Within RPBE on r2SCAN geometries, Nb-site Mo in amorphous Ni60Nb40 (mean across local environments, one per site) (remark: the same calculation in r2SCAN missed its lab check; a learned potential made the glass; some hops differ from the host atom's; only 2 sites gave a value; sites were chosen for an easy hop of the host's atom) is found to have a vacancy-hop activation energy relative to Nb self-diffusion (migration barrier difference minus binding energy) of 0.49 eV.